Calculated properties

At the PBEsol level, the band of the symmetric N-C stretch of CH3 bonded to N (mixed with the rock of CH3 bonded to N; 2 modes per cell) at the reacting site after the step Si-H* + HfCp(NMe2)3 → Si-Hf(C5H5)(NMe2)2* + HNMe2 on H-saturated Si(100)-2×1 (two H per dimer, one on each Si) (computational cell 1.2 nm² in area) (remark: the product may have lower forms) shows an intensity-weighted centroid of the harmonic frequencies of 949 1/cm. According to PBEsol, the band of the rock of CH3 bonded to Si (the highest in wavenumber of 4 such; one mode per cell) at the reacting site after the step O-H* + SiMe3Cl → O-SiMe2Cl* + CH4 on α-cristobalite SiO$_{2}$(101) surface with 4.9 single silanol groups per nm² (computational cell 1.6 nm² in area) (remark: such values missed their lab check in r2SCAN+rVV10; the product may have lower forms) has a band position (harmonic approximation) of 839 1/cm. According to RPBE at r2SCAN's lattice, Ti on Si's site next to interstitial H in β-Si3N4 (P63/m) (charge -2, Cs symmetry, local vibrational mode: the 3rd highest of 7) has a harmonic wavenumber for a supercell of 84 lattice sites with single-k-point sampling of 1409 1/cm.